When monoclinic Tl₂AuF₈ (C2/m) is calculated with DFT (r2SCAN), the mean Bader effective charge QB of Tl is 1.99 e, the mean Bader effective charge QB of Au is 1.21 e and the mean Bader effective charge QB of F is -0.65 e.

We ran DFT (r2SCAN) on HfIrGe (Pnma) and found that its modulus of rigidity (G) is 95.8 GPa, its Young's modulus is 250 GPa, its Poisson's ratio is 0.30, its mass density is 14.9 g/cm3, its bulk modulus is 210 GPa and its universal anisotropy index A^U is 0.07.

We ran DFT (r2SCAN) on Li4Pu3ZrS8 (R-3m) and found that its Pu local moment is 4.82 μ_B and its Zr local moment is 0.22 μ_B.

When CaAu11Al (C2/m) is calculated with DFT (r2SCAN), the imaginary dielectric function ε2 (interband only) at 0.5 eV is 106, the imaginary dielectric function ε2 (interband only) at 0.75 eV is 53, the imaginary dielectric function ε2 (interband only) at 1 eV is 39, the imaginary dielectric function ε2 (interband only) at 1.25 eV is 32, the imaginary dielectric function ε2 (interband only) at 1.5 eV is 21 and the imaginary dielectric function ε2 (interband only) at 2 eV is 12.

When triclinic C₁₀H₉FN₂O₄ (P-1) is calculated with r2SCAN+rVV10 shifted to the HSE06 gap, the direct absorption onset at α = 1 μm⁻¹ is 3.41 eV, the calculated absorption onset relative to the band gap is 0.07 eV, the direct absorption onset at α = 10 μm⁻¹ is 3.48 eV, the α_direct at λ = 589 nm is 0.00 per μm and the theoretical maximum power conversion efficiency of a 0.5 μm thick solar cell from direct absorption is 1.7 %.

We ran DFT (r2SCAN) on titanite-type CaGe₂O₅ (C2/c) and found that its average QTAIM atomic volume of Ca is 11.6 Å^3, its average QTAIM atomic volume of Ge is 6.8 Å^3 and its average QTAIM atomic volume of O is 13.2 Å^3.

When tetragonal Np₂TcIr₃P₄ (P-4m2) is calculated with DFT (r2SCAN), the band center ε_5d − EF of occupied Ir states is -3.81 eV, the per-atom electron population of the occupied P(3p) states is 3.4 and the band center ε_3p − EF of occupied P states is -5.21 eV.

When triclinic C₂₆H₂₄CoF₂N₈O₁₀ (P-1) is calculated with r2SCAN+rVV10, the per-atom electron population of the occupied N(2p) states is 3.3, the nitrogen 2p band centre (filled states only, valence band top at zero) is -6.64 eV, the per-atom electron population of the occupied H(1s) states is 0.6, the hydrogen 1s band centre (filled states only, valence band top at zero) is -7.52 eV, the per-atom electron population of the occupied F(2p) states is 5.1 and the fluorine 2p band centre (filled states only, valence band top at zero) is -7.81 eV.

We ran r2SCAN+rVV10 on monoclinic C₁₃H₁₈N₂O₄ (Cc) and found that its distance between the nearest hydrogen and oxygen atoms is 0.98 angstrom, its distance between the nearest hydrogen and nitrogen atoms is 1.02 angstrom, its distance between the nearest carbon and hydrogen atoms is 1.08 angstrom, its distance between the nearest carbon and oxygen atoms is 1.26 angstrom, its distance between the nearest carbon and nitrogen atoms is 1.32 angstrom and its nearest-neighbour spacing d(C–C) is 1.36 angstrom.

We ran r2SCAN+U on trigonal Ba₃Ti₂TaO₉ (P-3m1) and found that its absolute value of the spin moment μS at the Ti site (SOC included) is 0.35 μ_B and its net μ_spin (SOC) is 1.00 μB per formula unit.

We ran DFT (r2SCAN) on monoclinic GaSn₂ (C2/m) and found that its wavelength of the reflectance dip is 650 nm and its reflectance at the dip is 81 %.

We ran r2SCAN+rVV10 on orthorhombic FrCuUSe₃ (Cmcm) and found that its c-axis electron effective mass is 1.2 m0 and its conduction-band effective mass along a is 5.7 m0.

We ran r2SCAN+rVV10 on PtC10N2H8Cl4 (P-1) and found that its average QTAIM atomic volume of N is 11.6 Å^3, its average QTAIM atomic volume of H is 6.1 Å^3, its average QTAIM atomic volume of Pt is 21.3 Å^3, its average QTAIM atomic volume of C is 10.2 Å^3 and its average QTAIM atomic volume of Cl is 29.9 Å^3.

We ran DFT (r2SCAN) on tetragonal MnAu₄Zn₅ (P4/mmm) and found that its ΔEf is -0.20 eV atom⁻¹.

When monoclinic MoCrSi₄ (C2/m) is calculated with DFT (r2SCAN), the second-order elastic constant C11 is 516 GPa, the second-order elastic constant C12 is 96.4 GPa, the second-order elastic constant C13 is 78.4 GPa, the second-order elastic constant C22 is 402 GPa, the second-order elastic constant C23 is 118 GPa and the second-order elastic constant C33 is 434 GPa.

We ran r2SCAN+U on γ-trititanium pentoxide and found that its second-order elastic constant C44 is 96.1 GPa, its second-order elastic constant C55 is 84.3 GPa, its second-order elastic constant C66 is 96.8 GPa, its second-order elastic constant C15 is 34.9 GPa, its second-order elastic constant C25 is 2.4 GPa and its second-order elastic constant C35 is -8.2 GPa.

When the 119Sn Mössbauer spectrum of RhIrZnSn (F-43m) is calculated with DFT (r2SCAN), the Sn isomer shift relative to CaSnO₃ or SnO₂ is 1.09 mm/s and the quadrupole splitting ΔEQ of Sn is 0.00 mm/s.

We ran DFT (r2SCAN) on tetragonal Ca₂Rh₄GeP₃ (P-4m2) and found that its ΔEf is -0.96 eV atom⁻¹.

When tetragonal ScCoBC (P4/nmm) is calculated with DFT (r2SCAN), the free-carrier plasma energy without interband screening is 2.82 eV, the smallest principal value of unscreened ħω_p is 1.17 eV, the energy of the lowest-lying plasmon is 13.10 eV, the opaque-surface solar absorptance α_sol is 47 %, the daylight transmittance of a 10 nm film is 28 % and the spectral extent of optical hyperbolicity is 0.00 eV.

When orthorhombic Th₂Hg₃Sn₃ (Pmmm) is calculated with DFT (r2SCAN), the g(EF) is 0.55 per eV per atom.

When tetragonal Zr₂TaGa₂ (P4/mbm) is calculated with DFT (r2SCAN), the zz component of the Zr electric-field-gradient tensor in its principal axis system is 0.94 ×10²¹ V/m², the Zr-site field-gradient asymmetry parameter is 0.04, the magnitude of CQ(Zr) is 4.02 MHz, the max. NQR freq. (Zr) is 1.20 MHz, the zz component of the Ta electric-field-gradient tensor in its principal axis system is 16.2 ×10²¹ V/m² and the Ta-site field-gradient asymmetry parameter is 0.00.

When the 119Sn Mössbauer spectrum of SrIr2SnSb (P4/nmm) is calculated with DFT (r2SCAN), the Sn isomer shift relative to CaSnO₃ or SnO₂ is 1.57 mm/s, the quadrupole splitting ΔEQ of Sn is 0.74 mm/s, the zz component of the Sn electric-field-gradient tensor in its principal axis system is -8.92 ×10²¹ V/m² and the Sn-site field-gradient asymmetry parameter is 0.00.

We ran hybrid DFT (HSE06) on monoclinic Ca₂AlNbO₆ (C2/m) and found that its calculated lowest direct bandgap is 4.90 eV and its calculated band gap in the presence of spin-orbit coupling is 4.79 eV.

When tetragonal BaSrGa₂Al₂ (P4mm) is calculated with DFT (r2SCAN), the average QTAIM atomic volume of Ba is 31.2 Å^3, the average QTAIM atomic volume of Sr is 23.1 Å^3, the average QTAIM atomic volume of Ga is 35.1 Å^3 and the average QTAIM atomic volume of Al is 17.2 Å^3.